First-principles data

Task: estimate the HSE06+rVV10 on r2SCAN+rVV10 geometries result for single Ca atom on freestanding pristine monolayer 1T-SnS₂ (remark: the same calculation in r2SCAN+rVV10 missed its lab check).
Answer: depth of the deepest binding site below the free-atom energy (positive if bound) 4.86 eV and penetration transition-state energy vs. free atom -1.68 eV

Task: estimate the LC-ωPBE-D3(BJ)/SMD//B3LYP-D4 result for NH₃-mediated hydrolytic cleavage of the Si–F bond of Si(OH)₃-F in water (3 additional explicit water molecules, 1 M etchant, associative mechanism) (remark: this method missed its lab check).
Answer: Gibbs free energy change from the separated reactants to the product complex at 25 °C -4.3 kJ mol⁻¹

Q: What does r2SCAN give for a Zn atom (bonded to 4 O; 3.42 Å from the defect) at an O vacancy (charge +2; the missing O was bonded to 3 In; nearest metals In at 2.5 Å, In at 2.5 Å, In at 2.5 Å, In at 3.3 Å and Zn at 3.4 Å) in amorphous In-Ga-Zn-O (In:Ga:Zn = 2:1:2) (remark: such values missed their lab check; a learned potential made the glass; includes a lasting rearrangement of the glass)?
A: The ⁶⁷Zn quadrupolar coupling constant C_Q is 13.0 MHz and the asymmetry parameter η of the electric field gradient tensor is 0.36.

Task: estimate the r2SCAN+rVV10 result for the band of the twist of CH2 bonded to C and S (mixed with the rock of CH3 bonded to C; wag of CH2 bonded to C and S; one mode per cell) at the reacting site after the step OH* + EtSH → SEt* + H2O on hydroxylated monoclinic HfO₂(1̄11) slab carrying 2.3 bridging and 2.3 terminal OH groups per square nanometer (lateral cell size 1.3 nm²) (remark: the product may have lower forms).
Answer: participation of the named motion in the band 34 %

Q: What does PBEsol give for the monoclinic polymorph of HfO₂ (P21/c) with 50% overall cation-site Zr occupancy built up by filling adjacent cation layers in turn parallel to the bc plane of the polar phase (variable-cell relaxation to zero stress, Hf₁₆Zr₁₆O₆₄ supercell) (remark: not checked against measurements)?
A: The energy relative to the polar o-phase (Pca2_1) is -56.6 meV per formula unit.

Q: What does DD-PBE0 on HSE06 geometries give for a native Ga interstitial in GaInO₄Zn (P2/m, no. 10) (spin-1/2 centre with charge +2 and pseudo-Cs symmetry, Ga/Zn row-ordered structure) (remark: this charge is never the stable one)?
A: The N↑ − N↓ summed over all Ga atoms is 0.17 electrons, the N↑ − N↓ summed over all In atoms is 0.23 electrons, the N↑ − N↓ summed over all O atoms is 0.58 electrons and the N↑ − N↓ summed over all Zn atoms is 0.02 electrons.

Task: estimate the LAK on r2SCAN geometries result for a Ga atom (neighbours O at 1.83, 1.83 and 1.88 Å; H at 1.56 Å; nearest metal Zn at 2.88 Å; 1.56 Å from the defect) at an O vacancy holding one H (charge 0; as H on metal; the missing O was bonded to 2 Ga and 1 Zn; nearest metals Ga at 1.7 Å, Zn at 1.9 Å, Ga at 1.9 Å, Ga at 2.9 Å and Zn at 3.5 Å) in amorphous In-Ga-Zn oxide (In:Ga:Zn = 1:3:2) (remark: a learned potential made the glass; this form is never the stable one in HSE06).
Answer: atomic s spin population ρs in the PAW sphere 0.026 electrons, p-projected spin density integrated over the atomic PAW sphere 0.028 electrons and net spin of d character in the atom's projector augmented-wave sphere 0.005 electrons

Task: estimate the r2SCAN+rVV10 result for the reaction O-[C5H13O2Si]* + Ru(EtCp)(dmpd) → O-Ru(EtCp)* + [C5H13O2Si]dmpd (Ru(EtCp)(dmpd) = (2,4-dimethylpentadienyl)(ethylcyclopentadienyl)ruthenium) at a full inhibitor layer of trimethoxy(propyl)silane (bound by Si(nPr)(OMe)3 + H* → SiC5H13O2* + CH4O; 2.8 per nm²) on a-SiO₂ slab with 4.1 surface OH per nm² (lateral cell area: 1.45 nm²) (remark: not checked against measurements; a structure isn't fully relaxed; from a constrained structure, not a true saddle; one patch of a glass that a learned potential made; the slab has a lower form).
Answer: energy of the transition state with respect to the separated reactants 4.86 eV and activation energy Ea referenced to the adsorbed state 5.50 eV